DFT results

## monoclinic gadolinium scandate in P21/m, (010) facet, 7.7 Å thin film
MACE-MPA-0 (machine-learned potential) results
γ_surf: 1.0 J/m^2

## hexagonal Ir3Ni in P-6m2, (11-20) facet, 4.0 Å thin film
PBEsol results
γ_surf: 3.1 J/m^2

## orthorhombic VPd2 in Immm, (100) facet, 9.4 Å thin film
HSE06 results
remark: doubtful: it includes the strain energy of another functional's geometry
γ_surf: 2.0 J/m^2

## monoclinic NbWMo in C2/m, (001) facet, 9.0 Å thin film
PBEsol results
γ_surf: 3.4 J/m^2

## hexagonal RbZnP in P-6m2, (11-20) facet, 6.1 Å thin film
HSE06 results
γ_surf: 0.4 J/m^2

## monoclinic Ag8In3 in C2/m, (100) facet, 9.0 Å thin film
r2SCAN results
γ_surf: 1.0 J/m^2

## Ni2AgCu5 in Pmm2, (110) surface, 4.2 Å film
EAM (force field) results
γ_surf: 1.4 J/m^2

## tetragonal UCuPO in P4/nmm, (100) facet, 5.6 Å thin film
rVV10 results
γ_surf: 1.6 J/m^2

## orthorhombic Pb4Se3Te in Imm2, (100) facet, 9.3 Å thin film
PBEsol results
γ_surf: 0.2 J/m^2

## cubic WAu in Pm-3m, (110) facet, 18.1 Å thin film
EAM (force field) results
γ_surf: 1.1 J/m^2

## tetragonal Ta2Nb2Ru in I4/mmm, (110) facet, 4.5 Å thin film
PBEsol results
γ_surf: 2.7 J/m^2

## rhombohedral CaYSeS in R3m, (11-20) facet, 7.9 Å thin film
HISS results
remark: doubtful: it includes the strain energy of another functional's geometry
γ_surf: 1.0 J/m^2

## CaGaAl2 in Pnma, (001) surface, 16.9 Å film
r2SCAN results
γ_surf: 0.9 J/m^2

## trigonal Ru3Ir2Ni in P3m1, (11-20) facet, 5.4 Å thin film
SevenNet-l3i5 (machine-learned potential) results
γ_surf: 2.6 J/m^2

## orthorhombic ScNb2B4 in Immm, (100) facet, 7.8 Å thin film
PBEsol results
γ_surf: 3.6 J/m^2

## orthorhombic Mg4La2IrRh in Amm2, (010) facet, 4.1 Å thin film
HSE12s results
remark: doubtful: it includes the strain energy of another functional's geometry
γ_surf: 0.7 J/m^2

## Ra2TeF2 in I4/mmm, (100) surface, 8.9 Å film
PET-MAD-S 1.6 (machine-learned potential) results
γ_surf: 0.6 J/m^2

## orthorhombic RbO4Br in Pnma, (100) facet, 9.4 Å thin film
HSE06 results
γ_surf: 0.2 J/m^2

## trigonal Ta4W5 in P-3m1, (10-10) facet, 15.7 Å thin film
HSE06 results
remark: doubtful: it includes the strain energy of another functional's geometry
γ_surf: 3.7 J/m^2

## hexagonal YScIr in P-62m, (10-10) facet, 18.3 Å thin film
r2SCAN+SOC results
γ_surf: 1.2 J/m^2

## Ti2PtNi2 in P4/mbm, (100) surface, 13.4 Å film
HSE06 results
remark: doubtful: it includes the strain energy of another functional's geometry
γ_surf: 2.5 J/m^2

## cubic La6NiSn2 in Fm-3m, (111) facet, 5.9 Å thin film
r2SCAN+rVV10 results
γ_surf: 0.8 J/m^2

## monoclinic Pb2HgS3 in C2/m, (100) facet, 12.0 Å thin film
HSE06 results
γ_surf: 0.2 J/m^2

## trigonal Rb2LiRhBr6 in P-3m1, (10-10) facet, 12.6 Å thin film
r2SCAN results
γ_surf: 0.1 J/m^2